Simulation summary

formula & space group & system & functional & remark & result \\
\hline
amorphous In-Zn oxide (In:Zn = 2:1) & - & In atom (bonded to 5 O at 2.02 to 2.64 Å), defect-free, quenched sample 3 & LAK on r²SCAN geometries & such values missed their lab check, which had only other elements; a learned potential made the glass & quadrupole coupling C_Q of ¹¹⁵In 388 MHz \\
H-terminated Ge(100)-(2×1), one H per dimer atom, with 1.6 HCl per nm² adsorbed & - & A = 1.28 nm² per surface cell & r²SCAN+rVV10 & a rebuilt layer, which a real surface needn't reach; this method missed its lab check on level shifts & highest occupied level of the slab's upper half (relative to vacuum) -5.46 eV; lowest unoccupied level of the slab's upper half (relative to vacuum) -3.90 eV \\
layered hexagonal (held flat) GaN with Zn on 6.25% of the cation sites and W on 2.08% of the cation sites & - & stress-free, one quasi-random Ga44Zn3WN48 cell & r²SCAN+rVV10 & not checked against measurements & energy relative to the wurtzite phase 429.7 meV per formula unit \\
parallel bilayer MoSi₂N₄ sliding AbBcBbA BcCaCcB → AbBcBbA CaAbAaC (sites lettered from the bottom, anions in capitals) & - & under a normal load of 4 GPa, stacking sequence read from the bottom, uppercase = anion & rev-vdW-DF2 & not checked against measurements & lattice constant (fixed at the lone layer's) 2.903 Å; change in the electrostatic potential step (vacuum above minus below) -510.2 mV; switchable 2D polarization (half the magnitude of the change in the vertical dipole per area) 2.259 pC/m; peak interlayer shear stress 1026 MPa; 2D elastic constant C11 of one layer 538.8 N/m; 2D elastic constant C12 of one layer 154.8 N/m \\
Ge(110) surface with all other surface sites capped by H & - & reaction F* + H* → HF(g) (recombinative desorption) at two bonded surface atoms (Ge-F and Sn-H), lateral cell area of 1.36 nm² & transition-state theory on HSE06-D3(BJ)//r²SCAN+rVV10 with a ωB97M-V cluster correction & r2SCAN+rVV10 missed its lab check on barriers & log10 of the rate constant of crossing the barrier in s⁻¹ (300 °C) -5.9; log10 of the rate constant of crossing the barrier in s⁻¹ (400 °C) -3.1; log10 of the rate constant of crossing the barrier in s⁻¹ (500 °C) -1.0 \\
Ti3SiC2 & P63/mmc & interstitial Fe & PBEsol on r²SCAN geometries & not checked against measurements & solution energy (against bulk Fe) 0.89 eV \\
the reaction Ir(EtCp)(chd)* → Ir(EtCp)* + chd* on Ir(100) & - & chd: 1,3-cyclohexadiene & harmonic transition-state theory on optB88-vdW//rev-vdW-DF2 & the same calculation in rev-vdW-DF2 missed its lab check on barriers; a much lower path may exist; DFT didn't follow the whole path & log10 of the backward rate constant in s⁻¹ (300 °C, per site at unit coverages) -44.8; log10 of the reaction probability per collision from the gas (300 °C) -12.4 \\
VSi2 & P6222 & free-standing 0.82 nm diameter [0001] nanowire, 27 atoms per repeat, as V9Si18 & DFT-r2SCAN & magnetic here, unlike the bulk, perhaps spuriously & largest atomic magnetic moment 1.80 μB; lowest atomic magnetic moment (negative if opposed to the largest) -1.48 μB; net sum of the atomic magnetic moments (per 27-atom cell) 2.94 μB \\
OH-terminated α-cristobalite SiO₂(101), 4.9 single SiOH/nm² & - & reaction O-SiH2Me* + O3 → O-SiHMe(OOOH)* (oxidant's insertion; following O-H* + SiH3Me → O-SiH2Me* + H2; the grafted Si is bonded to one O of the surface), lateral cell area of 1.63 nm² & r²SCAN+rVV10 & - & Si-O distance at the transition state (a bond that the reaction forms) 3.76 Å; H-O distance at the transition state (a bond that the reaction forms) 1.46 Å; Si-H distance at the transition state (a bond that the reaction breaks) 1.61 Å; lower bound on the transition state's imaginary frequency 297 cm-1 \\
a shorted capacitor of polar (Pca21) Hf0.5Zr0.5O2 (111) between Ir(111) electrodes & - & 6 cation planes thick, ordered alloy, fcc Ir strained to fit the film, abrupt single-domain model, polarization counted from cubic fluorite, with 1/2 O removed and 1/2 N added for each outermost cation at its top interface, at the top electrode & r²SCAN+rVV10 & this method missed its lab check; includes any change in the interface's bonding & change in the electron barrier on polarization switching (pointing away from the electrode minus toward it) 0.25 eV; effective screening length 0.036 Å \\
monoclinic ZrO2 & P21/c & Sn on Zr's site, charge -1, spin 1/2, about C1 symmetry, nucleus: O with 3 Zr at 2.11 to 2.23 Å and 1 Sn at 2.37 Å, 2.37 Å from the atom with the most spin & DFT-HSE06 & this charge is never the stable one & isotropic ¹⁷O hyperfine coupling a -54.8 MHz; axial ¹⁷O hyperfine coupling b (A∥ = a + 2b) -5.06 MHz; quadrupole coupling eQVzz/h of ¹⁷O -1.56 MHz; field-gradient asymmetry η 0.21; net spin on the atom (in its Voronoi cell) 0.050 electrons; net s spin on the atom (in its PAW sphere) 0.006 electrons \\
4H-SiC & - & (C_Si–Ga_Si) defect complex, 4H polytype, charge 0, spin 1/2, on the hexagonal site of Si and the quasi-cubic site of Si, about Cs symmetry, nucleus: C with 4 C at 1.59 to 1.68 Å, part of the defect, 1.59 Å from the atom with the most spin & r²SCAN on HSE06 geometries & - & net spin on the atom (in its Voronoi cell) -0.005 electrons \\
boron outdiffusion at the molybdenum (100) surface & - & 1.3 B atoms/nm², from the most stable subsurface site within 2.15 Å of the surface to the most stable surface site & r²SCAN+rVV10 on rescaled rev-vdW-DF2 geometries & not checked against measurements; a host atom moved far off its site; metastable, as a structure with a displaced host atom lies lower; the saddle leads to a state with a displaced host atom & overall barrier (without zero-point energy) 0.57 eV \\
ZrSiO4 & I41/amd & F on O's site next to N on O's site, charge -1, spin 1/2, about Cs symmetry & r²SCAN on HSE06 geometries & this charge is never the stable one & net spin on all the F atoms 0.04 electrons; net spin on all the N atoms 0.00 electrons; net spin on all the O atoms 0.17 electrons; net spin on all the Si atoms 0.02 electrons; net spin on all the Zr atoms 0.78 electrons \\
monoclinic HfO₂ & - & (Sr_Hf–v_O) defect complex, charge +1, spin 1/2, on the O site with 3 Hf at a mean 2.08 Å, about C1 symmetry, nucleus: Sr with 7 O at 2.29 to 3.08 Å, part of the defect, 2.34 Å from the atom with the most spin & PBEsol on HSE06 geometries & this charge is never the stable one & net spin on the atom (in its Voronoi cell) 0.010 electrons \\
the gas-phase protolysis Ti(CH3)Cl3 + H2O2 → Ti(CH3)(OOH)Cl2 + HCl & - & - & transition-state theory with Eckart tunneling on ωB97M-V//ωB97X-D3(BJ) & this method missed its lab check on rates & log10 of the rate constant in cm³ molecule⁻¹ s⁻¹ (100 °C, high-pressure limit) -18.2; log10 of the rate constant in cm³ molecule⁻¹ s⁻¹ (200 °C, high-pressure limit) -17.4; log10 of the rate constant in cm³ molecule⁻¹ s⁻¹ (300 °C, high-pressure limit) -16.9; log10 of the rate constant in cm³ molecule⁻¹ s⁻¹ (400 °C, high-pressure limit) -16.5 \\